First-principles data

- InSbSeS2 (P2_1/m): r2SCAN+rVV10 calculated lowest direct bandgap 1.53 eV, calculated band gap including spin-orbit coupling 1.29 eV
- Sr4Cu2O7 (P2_1/c), oxygen self-interstitial, equilibrated with the crystal's decomposition phases: r2SCAN with HSE06 band edges formation energy in the +1 charge state with the Fermi level at the valence band maximum 1.60 eV, formation energy in the 0 charge state with the Fermi level at the valence band maximum 1.52 eV, formation energy in the -1 charge state with the Fermi level at the valence band maximum 4.53 eV
- ZrSiO4 (I41/amd), F on O's site next to Y on Zr's site: DFT-HSE06 total magnetisation (charge state +1) 1 μ_B, total magnetisation (charge state 0) 0 μ_B
- TiV2Te6 (C2/m): r2SCAN+rVV10 exfoliation energy without layer relaxation 27.3 meV Å⁻², bulk layer spacing d 6.45 angstrom, nearest atom-pair distance across the interlayer gap 3.72 angstrom
- ordered Mg0.4Cd0.6Se (I-4m2), magnesium-site vacancy, growth conditions most conducive to defect formation: r2SCAN+rVV10 with HSE06 band edges formation energy in the +4 charge state with the Fermi level at the valence band maximum 2.01 eV, formation energy in the +3 charge state with the Fermi level at the valence band maximum 1.46 eV, formation energy in the +2 charge state with the Fermi level at the valence band maximum 1.35 eV, formation energy in the +1 charge state with the Fermi level at the valence band maximum 2.22 eV, formation energy in the 0 charge state with the Fermi level at the valence band maximum 2.60 eV, formation energy in the -1 charge state with the Fermi level at the valence band maximum 3.00 eV
- Mg2ZnO3 (Cmc2_1), nitrogen-for-oxygen substitution, Wyckoff position 4a at (0, 0.33, 0.89), chemical potentials most favourable to the defect: r2SCAN with HSE06 band edges defect formation enthalpy with the Fermi energy at midgap 3.01 eV
- wurtzite GaAs (P63mc), Mg on Ga's site: DFT-HSE06 acceptor ionization energy (-/0) 0.04 eV, trap depth Ec − Et (-/0) 1.31 eV; vs experiment: GaAs (F-43m): defect level above the valence band 28.7 meV, or 0.0287 eV (for Mg, shallow acceptor ground state, low temperature, photoconductivity); GaAs (zincblende, F-43m): defect level above the valence band 0.028 eV (for Mg, acceptor)
- LaB2C2 (P4/mbm), (001) surface, terminated by half a layer of La over B2C2: DFT-r2SCAN change in distance of the outermost La atoms from the slab midplane on relaxation -0.30 angstrom